monoclinic In6AlP3As4 [Cm] by BEEF-vdW -> electronic density of states near the Fermi level (within about 0.4 eV) 0.451 states/eV per atom
trigonal Ag2IrF6 (silver iridium fluoride) [P-31m], mercury substitutional on silver (HgAg), on 1 of 6 sublattice sites by r²SCAN (remark: doubtful) -> electronic density of states near the Fermi level (within about 0.4 eV) 0.340 states/eV per atom